Calculated properties

Within rev-vdW-DF2//r²SCAN+rVV10, the reaction In(CH3)2* → InCH3* + CH3(g) (desorption of a radical) at a surface As atom on otherwise clean GaAs(110) (1.35 nm² cell) (remark: not checked against measurements) is found to have a desorption reaction energy of 2.12 eV.